Calculated properties

DFT-HSE06 gives Ga substituting for Si neighboring C substituting for O (Ga_Si–C_O) in α-quartz silica [No. 154] (charge -1, spin 1, about C1 symmetry, nucleus: O with 2 Si at 1.61 to 1.62 Å, 3.1 Å from the atom with the most spin) an isotropic hyperfine parameter a for ¹⁷O of -2.81 MHz, an axial component of the ¹⁷O hyperfine tensor, (A∥ − A_iso)/2 of -1.41 MHz, a quadrupolar coupling constant χ of oxygen-17 of -5.56 MHz, an asymmetry parameter of the electric-field-gradient (EFG) tensor of 0.17, a net spin within the atom's Voronoi cell of 0.021 electrons and a s-orbital spin population in the atom's PAW sphere of 0.001 electrons.

DD-PBE0 on HSE06 geometries gives N substituting for O neighboring N substituting for O (N_O–N_O) in m-hafnium oxide (charge -1, spin 1/2, on the O site with 4 Hf at a mean 2.20 Å and the O site with 4 Hf at a mean 2.20 Å, about Ci symmetry, nucleus: O with 3 Hf at 2.03 to 2.11 Å, 2.94 Å from the atom with the most spin, mean of 2 alike) (remark: this charge is never the stable one) an isotropic hyperfine parameter a for ¹⁷O of -2.67 MHz, an axial component of the ¹⁷O hyperfine tensor, (A∥ − A_iso)/2 of -1.14 MHz, a quadrupolar coupling constant χ of oxygen-17 of -0.72 MHz and a net spin within the atom's Voronoi cell of 0.005 electrons.